DFT results

| formula | symmetry | functional | remark | bulk over shear modulus | longitudinal sound speed [km/s] | transverse sound speed [km/s] | mean sound speed [km/s] | Debye temperature [K] | minimum lattice thermal conductivity [W/(m K)] |
|---|---|---|---|---|---|---|---|---|---|
| Zn2SnAs3 | Cc | r2SCAN+rVV10 | metallic, and in good metals electrons carry most of the heat | 3.11 | 4.10 | 1.95 | 2.19 | 227 | 0.54 |